Computed values

HSE06 ΔSCF on r²SCAN+rVV10 geometries gives a C atom (in C2H5S; bonded to 3 H and C) of the adsorbed product of the step OH* + EtSH → SEt* + H2O on hydroxylated monoclinic HfO2(-111), with 2.3 terminal OH and 2.3 bridging OH per nm² (coverage 0.76 per nm²) (remark: its lab check passed, but had no case like this; the product may have lower forms) a binding energy E_b of the carbon 1s level with respect to the vacuum level of the surface without adsorbates (calibrated to one measured line) of 289.68 eV.
r²SCAN + T-matrix and Boltzmann transport gives Pd on Si's site in 3C-SiC (space group F-43m) (charge +2, no free-carrier scattering, 1e20 defects/cm³) (remark: this method missed its lab check on dopants that give free carriers; the defect's scattering is probably a little low) an average rate of phonon scattering by defects at 2 THz of 0.96 ns⁻¹, an average rate of phonon scattering by defects at 3 THz of 11 ns⁻¹, an average rate of phonon scattering by defects at 4 THz of 360 ns⁻¹, an average rate of phonon scattering by defects at 6 THz of 78 ns⁻¹, an average rate of phonon scattering by defects at 8 THz of 75 ns⁻¹ and an average rate of phonon scattering by defects at 12 THz of 90 ns⁻¹.
r²SCAN+rVV10 gives the 16-formula-unit cell of brookite TiO2 with 1 Zr substituted for Ti (zero-stress equilibrium geometry, P1 symmetry) (remark: not checked against measurements; the brookite cell's phonons weren't tested) a shortest lattice parameter of 5.149 Å, a length of the intermediate cell axis of 5.463 Å, a maximum lattice parameter of 9.219 Å, a V/f.u. of 32.41 Å³ and a Δr_max from ideal atomic positions of 0.18 Å.
HSE06 on r²SCAN geometries predicts that a Zn atom (bonded to 4 O; 3.67 Å from the defect) at an O vacancy (charge 0; the missing O was bonded to 2 Ga and 1 Zn; nearest metals Ga at 1.5 Å, Ga at 1.6 Å, Zn at 2.1 Å, Zn at 3.4 Å and Ga at 3.5 Å) in amorphous multicomponent oxide with In, Ga and Zn cations in a mole ratio of 1:2:1 (remark: such values missed their lab check; a learned potential made the glass; the sign means little, as η is near 1) has a C_Q(⁶⁷Zn) of -26.1 MHz.
scalar-relativistic r²SCAN predicts that a free pair of neutral barium and iridium atoms (unrestricted formalism, lowest electronic state obtained) has a ⟨S**2⟩ at r = 1.5 Å of 0.76, a ⟨S**2⟩ at r = 1.6 Å of 0.76, a ⟨S**2⟩ at r = 1.8 Å of 0.76, a ⟨S**2⟩ at r = 2 Å of 0.76 and a ⟨S**2⟩ at r = 2.2 Å of 0.76.
HSE06 hybrid DFT gives YPtGe (space group Pnma, #62) (r2SCAN cell and atomic positions, with c > a > b) a ρ₀λ product along a (constant mean free path approximation) of 20.9 ×10⁻¹⁶ Ω m², a ρλ along the b axis at constant λ of 12.1 ×10⁻¹⁶ Ω m², a product of bulk resistivity and electron mean free path for current along c, with constant mean free path of 25.7 ×10⁻¹⁶ Ω m² and a ratio λ/⟨σ⟩ of mean free path to direction-averaged conductivity (constant λ) of 17.7 ×10⁻¹⁶ Ω m².
r²SCAN+rVV10 predicts that N2O adsorption on NH2- and H-covered Si(100)-2×1, one NH2 and one H per dimer, all NH2 on the same side of the row (molecular adsorbate, areal density 0.85 nm⁻²) (remark: at best metastable, as a reacted form is lower in r2SCAN+rVV10) has an E_def,surf of 0.01 eV, a molecular deformation energy on adsorption of 0.00 eV, a ΔE_int of the deformed adsorbate and slab of -0.23 eV, a nonlocal correlation contribution to the adsorption energy (dispersion) of -0.12 eV, a ΔZPE of adsorption of 0.02 eV and an ω_max of the adsorbate (harmonic) of 2341 1/cm.
HISS gives V_O defect in the interface region of Al2O3 on GaN(0001) (3.2 Å deep in a-Al2O3 on N-face GaN (000-1), interface 2, 3 Al neighbours, Fermi level at the GaN valence-band maximum, chemical potential from the O2 molecule) (remark: one site in one model; not checked against measurements) a formation energy of the defect with charge q = +1 of 3.22 eV and a formation energy of the defect with charge q = 0 of 6.92 eV.